Simulation summary

At the DFT-r2SCAN level, CuHf4Pd (1 1 0) in P4/mmm (6.7 Å thick layer) shows a mean nearest-neighbor separation of 2.746 Å, a geometric slab thickness excluding atomic radii of 4.372 Å and a shortest interatomic distance of 2.689 Å.
At the DFT-r2SCAN level, Cu2HfS3 (1 1 0) in C2/m (10.8 Å thick layer) shows a mean nearest-neighbor separation of 2.275 Å, a geometric slab thickness excluding atomic radii of 10.92 Å and a shortest interatomic distance of 2.211 Å.
At the DFT-r2SCAN level, Ir8Pd (1 1 0) in I4/mmm (11.5 Å thick layer) shows a mean nearest-neighbor separation of 2.662 Å, a geometric slab thickness excluding atomic radii of 9.494 Å and a shortest interatomic distance of 2.637 Å.
According to DFT-HSE06, the (100) surface of ScCuSSe in C2/m (12.4 Å film) has a mean nearest-neighbor separation of 2.390 Å, a geometric slab thickness excluding atomic radii of 10.38 Å and a shortest interatomic distance of 2.246 Å.
At the DFT-PBEsol level, F6LaNaRb2 (1 0 0) in I4/m (9.5 Å thick layer) shows a mean nearest-neighbor separation of 2.321 Å, a geometric slab thickness excluding atomic radii of 8.940 Å and a shortest interatomic distance of 2.165 Å.
According to DFT-r2SCAN, Cu2InSn (1 0 0) in Pmmn (6.1 Å thick layer) has a mean nearest-neighbor separation of 2.558 Å, a geometric slab thickness excluding atomic radii of 3.933 Å and a shortest interatomic distance of 2.490 Å.
According to DFT-r2SCAN, Al5Pt4Rh (1 1 0) in P4/m (4.8 Å thick layer) has a mean nearest-neighbor separation of 2.491 Å, a geometric slab thickness excluding atomic radii of 3.445 Å and a shortest interatomic distance of 2.466 Å.
At the DFT-HSE06 level, the (010) surface of Cd4HgSeTe4 in Cm (6.8 Å film) shows a mean nearest-neighbor separation of 2.734 Å, a geometric slab thickness excluding atomic radii of 5.024 Å and a shortest interatomic distance of 2.589 Å.